Computed values

DFT (r2SCAN) run on β-Ga2O3 in C2/m, Ca on Ga's site next to N on O's site, charge +3, at a 6-fold site of Ga and a 3-fold site of O, C1 symmetry finished: average distance between the defect N atom and 2 neighboring O atoms = 1.361 Å, net μ_spin = 1 μB